Simulation summary

Within transition-state theory on rev-vdW-DF2//r2SCAN+rVV10, the reaction O-H* + InMe3 → O-InMe2* + CH4 (first ligand exchange) on α-quartz SiO2(10-10) with 7.6 vicinal silanols per nm² (1.31 nm² cell) (remark: r2SCAN+rVV10 missed its lab check on barriers) is found to have a log10 of the reaction rate per free site in s⁻¹ from the gas at 1 Torr and 100 °C of 4.0, a log10 of the reaction rate per free site in s⁻¹ from the gas at 1 Torr and 200 °C of 3.0, a log10 of the reaction rate per free site in s⁻¹ from the gas at 1 Torr and 300 °C of 2.4, a log10 of the reaction rate per free site in s⁻¹ from the gas at 1 Torr and 400 °C of 2.0, a lg(k/s⁻¹), adsorbed state → TS, at 100 °C of 9.6 and a lg(k/s⁻¹), adsorbed state → TS, at 200 °C of 10.1. Within ωB97M-V//ωB97X-D3(BJ), gaseous TeCl(OSiMe3) (name: chloro(trimethylsiloxo)tellurium) is found to have a Te 5p contribution to the orbital occupied by the extra electron at the optimized anion geometry of 84 %, a Cl 3p contribution to the orbital occupied by the extra electron at the optimized anion geometry of 9 %, an O 2p contribution to the orbital occupied by the extra electron at the optimized anion geometry of 6 % and an rms radius of the added electron's orbital at the anion equilibrium geometry of 1.8 Å. interstitial Co in amorphous GeS2 (total charge +1, EF halfway between the band edges, sample mean over cells with the metal at each cell's lowest-energy site) was studied in HSE06 on r2SCAN geometries (remark: not checked against measurements; a learned potential made the glass; the guest binds to a flaw of the glass in some cells; charge or spin leaves the guest in some cells), where its insertion energy relative to an isolated Co atom equals -3.54 eV. Within r2SCAN, chlorine trapped by the tungsten vacancy in W2C (space group #162) (Cl coordinated by 3 W and 5 C, host C displaced from the lattice sites) (remark: rough, from a coarse k-mesh) is found to have an Ω_rel of 3.6 Å3. Within BEEF-vdW on rev-vdW-DF2 geometries, an ordered monolayer of the amine C12H27N (R-NH2 → RNH2*, R = dodecyl) on (111) face of bare rhodium (remark: not checked against measurements; a small difference, which magnifies errors) is found to have a differential reaction energy per molecule from 4.02 to 4.60 molecules/nm² (negative = favorable) of -1.0 eV and a differential reaction energy per molecule from 4.60 to 5.36 molecules/nm² (negative = favorable) of -1.6 eV. A defect pair of substitutional Hf on the Al site and a N monovacancy in wurtzite AlN (space group #186) (total spin moment of 1 μB in the +3 charge state and 0 μB in the +2 charge state) was studied in HISS (remark: the pair isn't bound at some charges; such values missed their lab check), where its vertical emission energy for radiative electron capture at charge state +3 equals 4.53 eV and its vertical photoionization energy for hole emission from charge state +3 equals 2.09 eV. Within r2SCAN, a defect pair of substitutional N on the O site and substitutional N on the O site in polar orthorhombic HfO2 (space group #29) (minimum-energy configuration at every charge state) (remark: the spin is unsure; not checked against measurements) is found to have a defect relaxation volume in charge state +2 at EF = E_VBM of 7.2 Å3, a relaxation volume in charge state +2 with the Fermi level at the conduction band minimum of 10.8 Å3, a biaxial strain coefficient of the formation energy ((001) plane, tensile strain positive) in charge state +2, Fermi energy at the valence-band maximum of -100 meV/% and a linear coefficient of E_f(ε) for uniaxial stress in the [100] direction, ε > 0 in tension, charge state +2, εF at the VBM of -21 meV/%. Within r2SCAN + T-matrix and Boltzmann transport, substitutional Mn on the Zn site in zincite (ZnO) (defect conc. 1E20/cm3, q = +1, 4 unpaired e⁻, excl. free-carrier scattering) (remark: this method missed its lab check on dopants that give free carriers; leaves out scattering by the defect's spin or reorientation; the longest shear waves are probably too slow) is found to have an average defect scattering rate of 0.5 THz phonons from mass contrast alone of 0.00031 ns⁻¹ and an average defect scattering rate of 1 THz phonons from mass contrast alone of 0.0047 ns⁻¹.